formula & case & functional & remark & result \\
\hline
wurtzite Al0.75Sc0.25N with Ga on 16.7% of the cation sites & stress-free, one quasi-random Al28Sc12Ga8N48 cell, single domain & r2SCAN meta-GGA & the same calculation in r2SCAN+rVV10 missed its lab check & piezoelectric charge coefficient (d33) 11.7 pm/V; piezoelectric charge coefficient (d31) -4.5 pm/V; piezoelectric charge coefficient (d15) -2.6 pm/V; clamped-film piezoelectric coefficient d33,f along c 7.43 pm/V \\
the aqueous equilibrium [ZnCl2(H2O)2] ⇌ [ZnCl2(OH)(H2O)]⁻ + H⁺ & - & ωB97M-V/SMD//B3LYP-D4 with 12 explicit outer waters & this method missed its lab check; the method's mean absolute error on like measurements is 1.6 log units & ionisation constant pKa at 25 °C 9.2; standard reaction free energy ΔG° at 25 °C 52.2 kJ mol⁻¹ \\